{"compound": "KCO₂H", "space_group": "Cmcm, no. 63", "system": "(010) surface plane, t_film = 10.2 Å", "method": "HSE06", "conduction band minimum below the vacuum level [eV]": 1.44}
{"compound": "Hf₂Zr₂S₇Se", "space_group": "P3m1, no. 156", "system": "phosphorus at the sulfur position (site 1 of 7), 1-in-28 replacement", "method": "r²SCAN+D3(BJ)", "calculated E_LUMO − E_HOMO [eV]": 0.000}
{"compound": "HfTi₅NbN₇", "space_group": "Imm2, no. 44", "method": "PET-OMAD-S (machine-learned potential)", "formation energy [eV/atom]": -1.84}
{"compound": "Ag₂CuAl₄", "space_group": "Imm2, no. 44", "system": "(010) surface plane, t_film = 9.6 Å", "method": "r²SCAN+D3(BJ)", "electron work function [eV]": 4.39}
{"compound": "W₄MoS₆Te₄", "space_group": "Cm, no. 8", "system": "atomically thin sheet, number of layers: 1", "method": "r²SCAN+D3(BJ)", "remark": "doubtful", "conduction band minimum below the vacuum level [eV]": 3.51}
{"compound": "CaZn₃Ga", "space_group": "I4mm, no. 107", "system": "tin at the gallium position, 1-in-5 replacement", "method": "r²SCAN", "lattice parameter a [Å]": 4.207, "lattice constant c [Å]": 10.76, "average of the 5 shortest interatomic distances from the doping site [Å]": 2.693, "ΔV_atom/V_atom [%]": 2.165}
{"compound": "CdC₄N₂H₄Cl₂", "space_group": "C2/m, no. 12", "system": "(100) surface plane, t_film = 17.3 Å", "method": "r²SCAN", "calculated bandgap energy [eV]": 2.73}
{"compound": "Nb2VC2", "space_group": "C2/m", "system": "(001) surface, 11.0 Å film", "method": "GGA-PBEsol", "E_surf [J/m2]": 2.87}
{"compound": "Rb2HOBr", "space_group": "P21/m", "system": "(010) surface, 6.6 Å film", "method": "LDA", "remark": "doubtful: it includes the strain energy of another functional's geometry", "E_surf [J/m2]": 0.29}
{"compound": "FeAuSb₄", "space_group": "P2/m, no. 10", "system": "(110) surface plane, t_film = 12.5 Å", "method": "MS-PBEl", "electron work function [eV]": 4.58}
{"compound": "RbTlIn₂I₂Cl₂", "space_group": "P2/m, no. 10", "method": "PBEsol0+SOC", "Debye temperature (elastic) [K]": 114.2}
{"compound": "SbAt₃", "space_group": "R3̄, no. 148", "system": "atomically thin sheet, number of layers: 1", "method": "rVV10", "m_h* (harmonic average over directions) [m_0]": 1.119}
{"compound": "Ga₄Al₂BP₇", "space_group": "R3m, no. 160", "system": "cadmium at the gallium position (site 4 of 4), 1-in-16 replacement", "method": "r²SCAN", "lattice parameter a [Å]": 3.782, "lattice constant c [Å]": 65.42, "average of the 4 shortest interatomic distances from the doping site [Å]": 2.477, "ΔV_atom/V_atom [%]": 0.761}
{"compound": "MgZn₃S₂Te₂", "space_group": "Pm, no. 6", "system": "neutral antisite magnesium on the zinc sublattice (site 1 of 3), relative to the pure elements, supercell of 32 atoms", "method": "r²SCAN", "energy of formation [eV]": -0.98}
{"compound": "Ir₂Pt", "space_group": "P3̄m1, no. 164", "method": "r²SCAN", "density of states within about 0.2 eV of the Fermi energy [states/eV per atom]": 1.119, "average Fermi velocity [10⁵ m/s]": 5.013}
{"compound": "Ti3Mn2", "space_group": "P4/mmm", "system": "Cd substituting for Mn (site 1 of 2), 1 in 16", "method": "r²SCAN", "remark": "doubtful: the cells may be in different spin or electronic states, so their differences needn't come from the stated change", "ΔE_sub [eV]": 0.52}
{"compound": "Cs3RbRhO4", "space_group": "Cm", "method": "HSE06", "V/N [A^3/atom]": 24.3}
{"compound": "MnCo₂Ga₃", "space_group": "P4/mmm, no. 123", "system": "neutral antisite cobalt on the manganese sublattice, relative to the pure elements, supercell of 24 atoms", "method": "r²SCAN", "remark": "doubtful", "energy of formation [eV]": 0.32}
{"compound": "MnGaB", "space_group": "Cmmm", "system": "(110) surface, 5.5 Å film", "method": "r²SCAN", "average nearest-neighbor distance [Å]": 2.082, "distance between the top and bottom atomic planes of the slab [Å]": 4.743, "separation of the closest pair of atoms [Å]": 1.708}
{"compound": "Zr₄S₇Se", "space_group": "Cm, no. 8", "system": "atomically thin sheet, 3 monolayers", "method": "LDA", "valence band maximum below the vacuum level [eV]": 6.41}
{"compound": "MgZr4Rh5", "space_group": "P4/mmm", "method": "SevenNet-0 (machine-learned potential)", "remark": "doubtful: it relaxed to a cell whose proportions differ from the given one's by over 8%", "bulk modulus K [GPa]": 133}
{"compound": "ZrVO₄", "space_group": "C2/m, no. 12", "method": "r²SCAN", "maximum atom-resolved spin moment [μ_B]": 0.794}
{"compound": "TaAgS₂", "space_group": "P6₃/mmc, no. 194", "method": "GGA-PBEsol", "formation energy [eV/atom]": -0.85}
{"compound": "ZrIrSi", "system": "thin (100)-oriented layer, thickness of about 13 Å, with substitution of the outermost Si by Ge", "method": "r²SCAN", "density of states within about 0.2 eV of the Fermi energy [states/eV per atom]": 0.615}
{"compound": "Sr₂NiO₃Cl", "system": "thin (100)-oriented layer, thickness of about 8 Å, with substitution of the outermost Ni by V", "method": "HSE06", "net magnetization [μ_B/atom]": 0.21}
{"compound": "rhombohedral BiAlO3", "space_group": "R3c", "system": "In substituting for Al, 1 in 8", "method": "GW (G0W0 from HSE06)", "calculated widest gap in the density of states around E_F [eV]": 4.281, "calculated E_LUMO − E_HOMO [eV]": 4.281}
{"compound": "Mn₂IrN", "space_group": "P6̄m2, no. 187", "system": "zinc at the manganese position, 1-in-18 replacement", "method": "GGA-PBEsol", "remark": "doubtful", "density of states within about 0.4 eV of the Fermi energy [states/eV per atom]": 0.942, "near-E_F spin polarization [%]": 1.37, "net μ_spin per cell [μ_B]": 4.66, "maximum atom-resolved spin moment [μ_B]": 0.887}
{"compound": "Ta₇Rh₆", "space_group": "R3̄m, no. 166", "method": "HSE06", "remark": "doubtful: it includes the strain energy of another functional's geometry", "formation energy [eV/atom]": -0.56}
{"compound": "L12 TiCo3", "space_group": "Pm-3m", "system": "Ni substituting for Ti, 1 in 8", "method": "r²SCAN", "remark": "doubtful", "density of states within about 0.4 eV of the Fermi energy [states/eV per atom]": 0.787, "near-E_F spin polarization [%]": -87.60, "net μ_spin per cell [μ_B]": 25.95, "maximum atom-resolved spin moment [μ_B]": 1.497}
{"compound": "Ba₂Bi", "space_group": "I4/mmm, no. 139", "system": "(100) surface plane, t_film = 5.2 Å", "method": "r²SCAN", "E_surf [J/m2]": 0.33}
{"compound": "CaZnAsCl", "space_group": "R3̄m, no. 166", "system": "atomically thin sheet, 2 monolayers", "method": "rVV10", "electron effective mass [m_0]": 0.08}
{"compound": "orthorhombic BaSi₂", "space_group": "Pnma, no. 62", "system": "selenium at the silicon position (site 3 of 3), 1-in-16 replacement", "method": "RS-DDH", "calculated widest gap in the density of states around E_F [eV]": 0.878, "calculated E_LUMO − E_HOMO [eV]": 0.878, "lab value": "undoped BaSi2 (orthorhombic BaSi2 type, Pnma): band gap 1.3 eV (300 K, indirect)"}